a-SiO2 (4.1 OH/nm²), Si atom (in C2H6ClSi; bonded to 2 C and Cl, and to O of the surface) of the adsorbed product of the step O-H* + SiMe3Cl → O-SiMe2Cl* + CH4, coverage 0.69 per nm² / PBEsol ΔSCF on r2SCAN+rVV10 geometries (remark: its lab check passed, but had no case like this; one small patch, and a learned potential made the glass; the surface is metastable, as it has a lower form; the product may have lower forms) / Si 2p3/2 binding energy (referenced to the vacuum level of the adsorbate-free surface, calibrated to one measured line) 107.70 eV / Si 2p3/2 BE shift from the substrate signal -0.89 eV